Computed values

Compound  Space group  System  Theory  Remark  Result
In-Zn-O in the amorphous phase (In:Zn at. ratio 1:1)  -  Zn atom (bonded to 4 O; 3.97 Å from the defect) at an O vacancy holding one H (charge -1; as H on metal; the missing O was bonded to 1 In and 2 Zn; nearest metals Zn at 1.8 Å, In at 2.4 Å, Zn at 2.4 Å, In at 3.4 Å and Zn at 3.7 Å)  r²SCAN  not checked against measurements; a learned potential made the glass; it may ionize in a larger cell; metals trap two of the electrons, and in HSE06 such forms are almost never as stable as charge +1; without the cell's charged background, about 0.2 eV higher per unit of positive charge; with the core hole its sign may differ  initial-state chemical shift of the Zn 1s binding energy from its mean in the defect-free film -0.35 eV; defect-induced initial-state shift in the Zn 1s binding energy of the same atom 0.10 eV
SiH2I2(ads) → SiHI2(ads) + H(ads) on MoSi2(112) (tetragonal, Si termination, Cl precoverage 8.1 nm⁻²)  -  periodic surface cell of 1.24 square nanometres  rev-vdW-DF2  this method missed its lab check on clean surfaces' barriers; the layer has a lower arrangement that the search missed; the surface itself rearranges; the layer rearranges into a higher form than its reference, and a lower one may exist; may include a further rebuilding of the surface; the clean surface was searched harder than the layer; it binds differently on the clean surface  change in transition-state energy from the clean surface, with both energies relative to the gas 2.08 eV
missing O atom with N added, near the boundary of amorphous SiO2 on amorphous InGaZnO4  -  within non-crystalline SiO2, 5.6 Å from interface no. 1  HISS  one site in one model; a lower state of another sort isn't counted; the passivant doesn't stay bonded at the defect; includes a wider rearrangement of the stack; an unsure charge correction; its depth differs with its charge; not checked against measurements  N binding energy with EF at the valence band edge of a-InGaZnO4 (free-atom reference, positive = bound) 3.18 eV
polar orthorhombic Hf0.5Zr0.5O2 (space group Pca2_1) with 3.12% of the cations replaced by Si and 3.12% by Ce  -  zero external stress, single Hf15Zr15SiCeO64 SQS cell, concerted ferroelectric switching via tetragonal geometry  PBEsol  the same calculation in r2SCAN+rVV10 missed its lab check; the tetragonal structure is distorted; real films switch at far lower fields  intrinsic coercive field from max. dE/dP along the path, forward switching 11.4 MV/cm; intrinsic coercive field from the maximum slope of the switching path, backward 8.9 MV/cm
aqueous conversion of [WO2(C2H3O2)2(OH)(H2O)]⁻ (distorted octahedral, singlet, ligand bound by 2 carboxyl O) to [WO2(C2H3O2)2(OH)]⁻ (octahedral, singlet, ligand bound by 3 carboxyl O)  -  balanced by liquid water; ligand, in any protonation state: acetate  r2SCAN-D4/SMD//B3LYP-D4 with no outer waters  not checked against measurements  ΔG°(25 °C) -14.2 kJ mol⁻¹
reaction Ru(CH2CHCHCH2)(PhEt)* + O* → Ru(cyclo[C(CHCH3)CHCHCHCHCH])(CH2CHCHCH2)* + OH* on Ru(0001)  -  PhEt: ethylbenzene  rev-vdW-DF2  this method puts whole depositions too far uphill; a bond is so stretched that an adsorbate may be little more than its pieces; an adsorbate's ring lies on the surface, and has nearly left its metal  energy change of the surface reaction, each species adsorbed on its own -0.35 eV
In-Ga-Zn oxide (amorphous, 4:1:1 metal atomic ratio)  -  O atom (bonded to 3 In and 1 Zn; 2.83 Å from the defect) at interstitial H (charge -1; as a hydroxyl; nearest metals In at 2.5 Å, In at 2.5 Å, Zn at 2.5 Å, In at 2.8 Å and In at 3.0 Å)  r²SCAN  such values missed their lab check; a learned potential made the glass; metals trap two of the electrons, and in HSE06 such forms are almost never as stable as charge +1; includes a lasting rearrangement of the glass  ¹⁷O QCC (C_Q) 3.50 MHz; asymmetry ηQ of the quadrupole coupling tensor 0.42
CuCl (bulk)  F-43m  etch reaction CuCl(s) + CH3OH(g) → Cu(OCH3)(g) + HCl(g)  r2SCAN+rVV10  -  overall energy of reaction per atom etched 3.95 eV
vapor-phase oxidative addition (OA) step Mo(CH2CHCHCH2)2 + HI → MoH(CH2CHCHCH2)2I  -  -  r2SCAN-D4//ωB97X-D3(BJ)  the same calculation in ωB97M-V missed its lab check on activation energies  Δ‡H at 298 K (triplet PES, referenced to separated reactants) -2.3 kJ mol⁻¹
Si_Hf point defect close to the interface of amorphous HfO2 on amorphous InGaZn4O7  -  d = 2.5 Å from interface 1 into a-HfO2, local coordination 7 × O  r²SCAN  one site in one model; shallow levels aren't counted; includes a wider rearrangement of the stack  most stable defect charge state with the Fermi energy at the amorphous InGaZn4O7 valence-band edge 2 e; thermodynamically stable charge state for EF at the a-InGaZn4O7 CBM 0.00 e
In-Ga-O in the amorphous phase (In:Ga at. ratio 1:5)  -  In atom (neighbours O at 2.15, 2.16, 2.16 and 2.23 Å; H at 1.68 Å; nearest metal Ga at 2.87 Å; 1.68 Å from the defect) at an O vacancy holding one H (charge -1; as H on metal; the missing O was bonded to 1 In and 2 Ga; nearest metals Ga at 1.4 Å, Ga at 1.6 Å, In at 2.4 Å, Ga at 2.9 Å and Ga at 3.4 Å)  r²SCAN  such values missed their lab check, which had only other elements; a learned potential made the glass; metals trap two of the electrons, and in HSE06 such forms are almost never as stable as charge +1  ¹¹⁵In C_Q -384 MHz; asymmetry ηQ of the quadrupole coupling tensor 0.28
a single Co adatom at a close-packed step of Ta(110)  -  -  r2SCAN+rVV10  this method missed its lab check on metal adatoms; functionals disagree on its spin; the slab's magnetism may be an artefact  adatom adsorption energy at the lower step edge, referenced to the isolated atom (negative if bound) -5.106 eV
zincblende ZnS  -  Zn-vacancy-assisted migration of Zn-site Al, path: the lowest for long-range travel, charge -1  r²SCAN  it may have changed its form; not checked against measurements  Em at +2% biaxial (001) in-plane strain, most favourable orientation 1.424 eV
adsorbed SiH3Cl on a CoSi(100) surface terminated by cobalt and silicon and already carrying 2.6 acetylacetonate ligands per square nanometer  -  1.56 nm² cell, acac: acetylacetonate  rev-vdW-DF2  -  shortest interfacial Si–Co bond, adsorbate Si to surface Co 2.21 Å; shortest Si(adsorbate)–Si(surface) bond length 2.55 Å; shortest interfacial H–Co bond, adsorbate H to surface Co 1.53 Å; shortest interfacial H–Si bond, adsorbate H to surface Si 1.83 Å; d_max(Si-H) within the adsorbate 1.80 Å; adsorbate Si–Cl bond length 2.10 Å
interstitial O in amorphous In-Ga oxide (In:Ga = 2:1)  -  at a site where it rests at charge 0 as a peroxide ion, with O bonded to Ga at 2.07 Å, In at 2.31 Å, In at 2.55 Å, and O bonded to In at 2.14 Å, In at 2.19 Å, Fermi level at the conduction band minimum, against ½O2  HISS  a learned potential made the glass; not checked against measurements, and a related check on crystals missed; one site in one model  energy required to form the defect in charge state -2 -1.68 eV
Mo3Si  No. 223  Os diffusion via vacancies, replacing molybdenum, with a molybdenum-site vacancy as its partner  optB86b-vdW on r2SCAN geometries  not checked against measurements  solute–vacancy binding enthalpy at 0 K (positive when the pair is bound) 0.47 eV
V_Si near the interface of a pseudomorphic Si0.5Ge0.5 epilayer on Si(001)  -  d_int = 3.4 Å (in Si, from interface #1)  HISS  one site in one model; shallow levels aren't counted; the defect moves or rebonds away from this site  energetically favoured charge state with EF at the top of the Si0.5Ge0.5 valence band 0.00 e; stable charge state at the CBM of Si0.5Ge0.5 -2 e
beta-Ga2O3  -  Ga vacancy defect paired with a Ca-on-Ga substitution, 4-fold O-coordinated Ga site (mean distance 1.84 Å) and 6-fold O-coordinated Ga site (mean distance 2.00 Å), total magnetic moment 2 μB for q = 0 and 1 μB for q = -1  DD-r2SCAN  the same atoms are lower as another defect  total mass-weighted distortion ΔQ (0/-1) 2.77 amu^½ Å; largest shift in atomic position between the relaxed 0 and -1 charge states 0.19 Å
4H-SiC  P63mc  Be on Si's site next to Cl on C's site, on the hexagonal site of C and the quasi-cubic site of Si, net spin 0 μB at charge +1 and 1 μB at charge 0, in a metastable form at charge +1  r²SCAN  depends on the cell's size; the carrier changes its orbital on the way; from an extrapolated curve; such barriers missed their lab check, and real ones can be far lower  classical electron-capture energy barrier from the crossing of the configuration-coordinate curves, initial charge +1 0.00 eV
amorphous Al2O3 on amorphous InGaZnO4  -  O atom (bonded to 1 Ga at 1.84 Å, 1 Zn at 2.04 Å and 1 In at 2.16 Å; 2.7 Å from the defect's centre; 1.7 Å into the amorphous InGaZnO4 from the interface) at an O vacancy (charge 0; 3.9 Å into the amorphous InGaZnO4 from the interface) in a stack  HSE06  one small model of the interface; includes a wider rearrangement of the stack  ground-state intrinsic atomic orbital charge q_IAO of O -0.90 e
In-Ga-Zn oxide (amorphous, 3:1:1 metal atomic ratio)  -  11 non-hydroxyl O atoms (those within 4 Å of the defect) at interstitial H (charge +1; as a hydroxyl; nearest metals In at 2.6 Å, In at 2.6 Å, In at 2.6 Å, Ga at 2.7 Å and In at 2.8 Å)  r²SCAN  not checked against measurements; a learned potential made the glass; includes a lasting rearrangement of the glass; without the cell's charged background, about 0.2 eV higher per unit of positive charge  mean initial-state chemical shift in O 1s binding energy with respect to the same sites in the defect-free host 0.04 eV
monoclinic HfO2  -  Ti-on-Hf substitution paired with a Sr-on-Hf substitution, net charge -2 e  r²SCAN  such values missed their lab check  O 1s EB(defective) − EB(pristine) in the initial-state picture for an atom 4.3 Å from the defect centre -0.81 eV
peroxyacetic acid/HF oxidation of the Ge-Ge bond in Ge(GeH3)2(OH)-GeH3, a cluster model of germanium, in water  -  3 extra waters included explicitly, relative to the preassociated etchant at 1 M, multistep oxidation path  ωB97M-V/SMD//B3LYP-D4  this method missed its lab check; probably too high, as this functional overestimates saddles with a long O-O bond; ωB97M-V's barriers for Ge and SiGe are far above those from measured etch rates  in vacuo electronic energy contribution to the free energy of activation at 25 °C 102.5 kJ mol⁻¹; contribution of implicit solvation to the free energy of activation at 25 °C -49.2 kJ mol⁻¹; ZPE correction to the activation free energy at 25 °C -1.6 kJ mol⁻¹; thermal enthalpy term in the activation free energy at 25 °C 7.3 kJ mol⁻¹; −TΔS‡ at 25 °C 41.8 kJ mol⁻¹
amorphous Al2O3 on β-Ga2O3(-201)  -  O atom (bonded to 3 Ga at 1.88 to 1.97 Å; 4.8 Å from the defect's centre; 1.4 Å into the β-Ga2O3 from the interface) at an O vacancy (charge 0; 6.0 Å into the β-Ga2O3 from the interface) in a stack  PBEsol ΔSCF on HSE06 geometries  atoms' shifts narrowly missed their lab check; one small model of the interface; the glass has partly ordered  ΔEB(O 1s) relative to the mean line in defect-free β-Ga2O3 -0.43 eV; initial-state part of the O 1s shift (relative to the mean line inside the β-Ga2O3 without the defect) -0.46 eV; final-state (screening) part of the O 1s shift (relative to the mean line inside the β-Ga2O3 without the defect) 0.03 eV
decomposition of surface-bound CH2CH(CH)O to surface-bound CHCH(CH)O and hydrogen adatom on Rh(100)  -  -  rev-vdW-DF2  this method missed its lab check  activation energy (Ea) relative to the adsorbed reactant state 0.64 eV
Si(CH3)(OH)2–OSiH3 + HF (aqueous Si–O cleavage, low-k organosilicate cluster model)  -  6 extra explicit H2O, [etchant] = 1 M, associative pathway  ωB97M-V/SMD//B3LYP-D4  this method missed its lab check; the change with temperature is unreliable  Gibbs free energy barrier at 80 °C (largest rise from the reactants or any preceding minimum) 74.0 kJ mol⁻¹; log10 of the Eyring rate constant per bond (s⁻¹) at 80 °C and 1 M etchant 1.9
monoclinic ZrO2  -  Sc-on-Zr substitution paired with a Nb-on-Zr substitution, charge-state-specific ground-state geometry  DD-r2SCAN  the supercell may bias an open shell's anisotropy; not checked against measurements  algebraically smallest eigenvalue of Pij, the elastic dipole tensor, in the -1 charge state with EF at the valence-band edge (positive if the crystal expands) -5.6 eV; middle of the three eigenvalues of the elastic dipole P, charge state q = -1, Fermi level pinned at the VBM, P > 0 for expansion -3.1 eV; largest principal value of the elastic dipole tensor in charge state -1 with the Fermi level at the VBM (positive for lattice expansion) 0.9 eV
bare r-TiO2(110) (rutile phase)  -  surface Ti atom (bonded to 5 O, and to O of the adsorbate; 1.0 Å below the adsorbate-free surface's top heavy atom) beside the adsorbed product of the step MeOH → OMe* + H* (MeOH dissociates at a bond to H), 0.87 nm⁻² coverage  PBEsol ΔSCF on r2SCAN+rVV10 geometries  the product may have lower forms; less sure, as electrons probably drifted into a level that the hole pulls down; less sure for a transition metal in a compound  ΔBE(Ti 2p3/2) vs. the substrate peak 0.10 eV
hydroxylated α-Al2O3(0001), with 15.3 bridging OH per nm²  -  reaction O-H* + Cu(dmap)2 → O-Cu(dmap)* + Hdmap (first ligand exchange; dmap = 1-dimethylamino-2-propoxo), 1.37 nm² cell  ωB97M-V//r2SCAN+rVV10  r2SCAN+rVV10 missed its lab check on barriers; a higher saddle may lie on the way  ΔE‡ (from the adsorbed state) 1.13 eV; saddle-point energy relative to the separated reactants -0.69 eV; barrier for the back reaction of the adsorbed products 0.13 eV; overall energy barrier including desorption (largest rise from any state to a later one) 1.89 eV
zinc-blende SiGe  F-43m  Se on Si's site, an ordered alloy, charge +1, spin 1/2, about Td symmetry, nucleus: Ge with 4 Si at 2.40 Å, 7.69 Å from the atom with the most spin, mean of 12 alike  HSE06  the isotropic part lacks core polarization  principal HFCC A(⁷³Ge), smallest in magnitude -1.44 MHz; ⁷³Ge hyperfine principal value A2 (ordered by magnitude) -1.56 MHz; largest-magnitude principal value of the ⁷³Ge hyperfine tensor -1.80 MHz
reaction of W(NH2)3Br2 with NH3 to form W(NH2)4Br and HBr in the gas phase  -  -  ωB97X-D3(BJ)  -  ΔS of reaction at 1 bar and 298 K 12.4 J/(mol K); zero-point energy correction to the reaction enthalpy -12.6 kJ mol⁻¹
In-Ga-Zn oxide (amorphous, 3:2:1 metal atomic ratio)  -  O atom (bonded to 2 In and 2 Ga; 3.82 Å from the defect) at an O vacancy holding two H (charge +2; as one H on metal and a hydroxyl; the missing O was bonded to 2 In and 2 Ga; nearest metals Ga at 1.7 Å, In at 2.3 Å, In at 2.4 Å, Ga at 2.6 Å and In at 3.5 Å)  LAK on r2SCAN geometries  such values missed their lab check; a learned potential made the glass  ¹⁷O QCC (C_Q) -2.90 MHz